Computed values

## ScCoGe$_3$ (Cmmm, No. 65)
r2SCAN results
enthalpy of formation: -0.38 eV per atom

## Y4PtSe3 (I4/mmm)
r2SCAN results
DOS at the Fermi level: 0.65 per eV per atom

## KNaCa$_2$Cl$_6$ (R3, No. 146)
r²SCAN+rVV10 results
electron effective mass in the ab plane: 0.45 m_e
electron effective mass along c: 0.50 m_e

## Ag$_2$SnTeS$_2$ (Imm2, No. 44)
r²SCAN+rVV10 results
electron effective mass m$_e$* along the a direction: 0.077 m_e
electron effective mass along c: 0.11 m_e
electron effective mass along the b axis: 0.16 m_e

## Cs2TcICl5 (I4mm)
r²SCAN+rVV10 results
electron effective mass m*: 10.00 m_e

## BaMgZn$_2$Al (I$\bar{4}$m2, No. 119)
r2SCAN results
DOS at the Fermi level: 0.44 per eV per atom

## BaC$_2$O$_4$ (P$\bar{1}$, No. 2)
r²SCAN shifted to the HSE06 gap results
direct-transition absorption onset at α = 1 × 10⁴ cm⁻¹: 5.23 eV
computed absorption edge offset above E$_g$: 0.31 eV
direct-transition absorption onset at α = 10 × 10⁴ cm⁻¹: 6.23 eV
α$_{direct}$ at λ = 589 nm: 0.00 per μm
photovoltaic efficiency limit of a 0.5 μm film from direct optical transitions: 0.0 %

## Li$_3$PuTi$_2$S$_6$ (C2/m, No. 12)
r2SCAN results
magnetic moment: 0.00 μB per atom

## CaSO4 (I41/amd)
r²SCAN + spin-orbit coupling results
r2SCAN+SOC band gap: 6.79 eV

## Ta$_2$CSe$_2$ (R$\bar{3}$m, No. 166)
r²SCAN+rVV10 results
volume-normalised absorption cross-section of a small spherical particle in water over 400–700 nm: 15 μm²/μm³
volume-normalised absorption cross-section of a small spherical particle in water over 700–1350 nm: 6.3 μm²/μm³

## ZrTi$_7$Ni$_5$ (Imm2, No. 44)
r2SCAN results
Zr-4d N(E$_F$) per eV per Zr atom: 1.25
Ti-3d N(E$_F$) per eV per Ti atom: 1.30
Ni-3d N(E$_F$) per eV per Ni atom: 0.52

## NbNi$_4$Zn$_3$ (R$\bar{3}$m, No. 166)
r2SCAN results
Drude plasma energy ħΩ_p: 3.63 eV
Fermi velocity v$_F$ (rms): 3.16 ×10⁵ m/s
product of resistivity and mean free path: 13.3 ×10⁻¹⁶ Ω m²
minimum plasma frequency: 3.54 eV
max. plasma freq.: 3.67 eV
ρ × λ (best axis): 12.5 ×10⁻¹⁶ Ω m²

## Y2MgAl2 (Cmmm)
r2SCAN results
mean atoms-in-molecules (AIM) charge on Y: 1.31 e
mean atoms-in-molecules (AIM) charge on Mg: 0.03 e
mean atoms-in-molecules (AIM) charge on Al: -1.33 e

## Y$_4$SnBiN (Cmcm, No. 63)
r²SCAN+rVV10 results
mean atoms-in-molecules (AIM) charge on Y: 1.57 e
mean atoms-in-molecules (AIM) charge on Sn: -2.27 e
mean atoms-in-molecules (AIM) charge on Bi: -1.98 e
mean atoms-in-molecules (AIM) charge on N: -2.01 e

## CsKFe$_4$S$_6$ (Amm2, No. 38)
HSE06 results
computed E$_g$: 2.45 eV

## SrAu$_2$SnGe (P4/nmm, No. 129)
r2SCAN results
reflectance at 450 nm: 48 %
reflectance at 550 nm: 45 %
reflectance at 633 nm: 48 %
reflectance at 650 nm: 50 %